Simulation summary

With r2SCAN with HSE06's shift, we obtain for a-TiNbOx (Ti:Nb = 53:47) (remark: a learned potential made the glass) a calculated Tauc gap of 4.038 eV and a refractive index at 633 nm of 2.328. Calculations on a-ZnGeGaOx (Zn:Ge:Ga = 48:30:22) with r2SCAN+rVV10 (remark: a learned potential made the glass) yield an electronic dielectric constant of 3.54 and a static dielectric constant of 11.1. Calculations on a-Ge–Sb–Se–S (27 at.% Ge, 25 at.% Sb, 24 at.% Se and 24 at.% S) with r2SCAN with HSE06's shift (remark: a learned potential made the glass) yield a refractive index at 1550 nm of 3.416. Calculations on a-Sb–Te–Se (24 at.% Sb, 39 at.% Te and 37 at.% Se) with r2SCAN+rVV10 (remark: a learned potential made the glass; this method failed its lab check; its conductivities tend to be low) yield a Allen-Feldman thermal conductivity (100 K) of 0.143 W/(m K), a Allen-Feldman thermal conductivity (150 K) of 0.150 W/(m K), a Allen-Feldman thermal conductivity (200 K) of 0.153 W/(m K), a Allen-Feldman thermal conductivity (250 K) of 0.154 W/(m K), a Allen-Feldman thermal conductivity (400 K) of 0.155 W/(m K) and a Allen-Feldman thermal conductivity (500 K) of 0.156 W/(m K).